DFT results

At the HSE06 level, an AlGa4P4Sb(010) slab (space group Cm) (3.9 Å thick) shows an electron affinity of 3.44 eV.